First-principles data

Calculations on the reaction Si-H* + MnCp2 → Si-Mn(C5H5)* + CpH (ligand exchange on a hydrogen-ended surface) on silicon (100)-(2×1) surface, dimer dangling bonds each saturated by one H (1.18 nm² supercell) with r²SCAN+rVV10 yield a bond distance of the new Mn-Si bond in the product state of 2.44 Å.